Compound  Symmetry  System  Theory  Remark  Result  measured
monoclinic UWO<sub>6</sub>  C2/c  -  r²SCAN  -  heat of formation -2.75 eV/atom  -
orthorhombic CoB  Pnma  compare: elements  RPBE  -  RPBE band gap 0.00 eV  band gap = 0 eV (a metal, no gap)
BaLa2ThO6  P21/m  -  r²SCAN  -  cell volume per atom 16.5 Å³ per atom  -
rhombohedral Mg<sub>2</sub>AlTaO<sub>6</sub>  R3  -  HSE06  -  cell volume per atom 10.0 Å³ per atom  -
tetragonal Gd<sub>2</sub>O<sub>2</sub>Te  I4/mmm  -  r2SCAN+rVV10  -  largest atomic magnetic moment 6.85 Bohr magnetons; J<sub>s</sub> 0.00 T; energy by which FM order is favored over the best competing order -6 meV per magnetic atom  -
monoclinic ReNF  P2<sub>1</sub>/c  -  r²SCAN  -  bulk modulus B 177 GPa  -
cubic MgInF<sub>3</sub>  Pm-3m  -  r2SCAN+rVV10  -  cell volume per atom 13.3 Å³ per atom  -
tetragonal Nd<sub>2</sub>O<sub>2</sub>Te  I4/mmm  -  HSE06  4f levels left out  calculated bandgap energy 2.31 eV  -
orthorhombic ScTiGe  Pnma  -  PBEsol  -  ρ 5.08 g/cm^3; density of states at the Fermi level 1.21 per eV per atom  -
orthorhombic Ca<sub>2</sub>MnCo<sub>3</sub>Si<sub>4</sub>  C222  -  r²SCAN  -  heat of formation -0.49 eV/atom  -
orthorhombic Cs<sub>2</sub>ZnSiS<sub>4</sub>  Imm2  -  HSE06  -  calculated direct band gap 4.46 eV  -
tetragonal Na<sub>2</sub>ZnGeO<sub>4</sub>  I-4  -  r2SCAN+rVV10  -  magnetic moment 0.00 μB per atom  -
monoclinic Ba<sub>2</sub>CoAs<sub>2</sub>  C2/m  -  r²SCAN  -  ρ 5.37 g/cm^3; signed distance to the hull of all other phases (positive above) 110 meV per atom; crystal binding energy relative to isolated atoms 3.84 eV/atom  -
rhombohedral Ba<sub>4</sub>SnS<sub>5</sub>  R-3m  -  r²SCAN  -  heat of formation -1.99 eV/atom  -
rhombohedral SnSiO<sub>3</sub>  R3m  -  PBE  -  heat of formation -1.69 eV/atom  -
trigonal KLi(ClO<sub>4</sub>)<sub>2</sub>  P-3  -  HSE06  -  calculated direct band gap 8.23 eV; ρ 2.34 g/cm^3; signed distance to the hull of all other phases (positive above) 90 meV per atom  -